PBEsol on r2SCAN+rVV10 geometries gives a wurtzite AlN(0001) capacitor with short-circuited Al(111) electrodes (film thickness 12 cation planes, face-centered cubic aluminum strained in-plane to match the film, atomically sharp interfaces, single-domain state) (remark: the same calculation in r2SCAN+rVV10 missed its lab check; an electrode reconstructed; includes any change in the interface's bonding) a ΔφBn on switching P from pointing toward the electrode to pointing away from it of -0.10 eV.
PBEsol predicts that the band of the antisymmetric C-H stretch of CH3 bonded to O (2 modes per cell) at the reacting site after the step O-H* + SiMe3(OMe) → O-SiMe2(OMe)* + CH4 on a-SiO2 terminated by OH at an areal density of 4.1 nm⁻² (1.5 nm² per periodic cell) (remark: not checked against measurements; one small patch, and a learned potential made the glass; the product may have lower forms) has an infrared band strength per cell for out-of-plane polarisation of 4.9 km/mol.
G0W0@ωB97X-D3(BJ)//ωB97X-D3(BJ) gives gaseous InH(NH2)2 (name: diamidohydridoindium) a binding energy of occupied level 1, counted from the highest, with levels of like energy grouped of 9.0 eV.
HSE06 predicts that Ba replacing Ga in ordered Ga0.25Al0.75P in #215 (atomically ordered alloy, each species in equilibrium with its pure elemental phase) (remark: not checked against measurements) has a formation energy (EF = Eg/2) of 2.19 eV, a thermodynamically stable charge state at EF = E_VBM + Eg/2 of -1 e, a formation energy (charge +1, Fermi level at VBM) of 1.97 eV, a formation energy (charge 0, Fermi level at VBM) of 2.40 eV and a formation energy (charge -1, Fermi level at VBM) of 3.35 eV.